Simulation summary

- monoclinic Li5AuO4 (C2/m, no. 12): DFT-r2SCAN NN Li–O separation 1.93 angstrom, NN Au–O separation 2.01 angstrom
- Mg3Ni3PtO8 (R-3m): r2SCAN+U NN Pt–O separation 2.02 angstrom, NN Mg–O separation 2.10 angstrom, NN Ni–O separation 2.11 angstrom